{"compound": "hexagonal tungsten gallium carbide W₃GaC₂", "space_group": "#194", "method": "PET-OMat-S (machine-learned potential)", "bulk modulus [GPa]": 223}
{"compound": "cubic YPb₃ intermetallic", "space_group": "#221", "system": "at the lattice parameters of CaPb₃", "method": "HSE06", "computed electronic band gap [eV]": 0.00, "measured": "unstrained YPb3 (L1_2, Pm-3m): band gap 0 eV (a metal, no gap)"}
{"compound": "trigonal strontium silver zinc antimonide Sr₃Ag₂Zn₂Sb₄", "space_group": "#164", "method": "MACE-MPA-0 (machine-learned potential)", "volume per atom [A^3/atom]": 28.4}
{"compound": "cubic strontium niobium sulfide SrNbS₃", "space_group": "#221", "method": "BLYP", "computed electronic band gap [eV]": 0.00}
{"compound": "monoclinic cesium potassium thallium chloride CsK₂TlCl₄", "space_group": "#10", "system": "+1.5% (010) biaxial strain", "method": "LDA", "direction-averaged hole mass m_h (harmonic mean) [m₀]": 1.410, "strain energy per atom [meV/atom]": 1.210, "mean in-plane stress (negative in compression) [GPa]": 0.542}
{"compound": "cubic Ba₃GeO", "space_group": "#221", "method": "PBEsol", "lowest q = 0 optical phonon frequency ν_opt (minus sign if imaginary) [cm⁻¹]": 20.30}
{"compound": "monoclinic nickel copper selenide Ni₂CuSe₆", "space_group": "#12", "method": "r2SCAN+D3(BJ)", "length of lattice vector a [Å]": 11.06, "b-axis lattice constant [Å]": 3.527, "c [Å]": 8.439, "density [g/cc]": 6.649, "mean NN distance [Å]": 2.388, "cell angle beta (conventional cell) [degrees]": 96.51}
{"compound": "trigonal Rh₂Mg₂Sn intermetallic", "space_group": "#164", "method": "r²SCAN", "bulk modulus [GPa]": 106}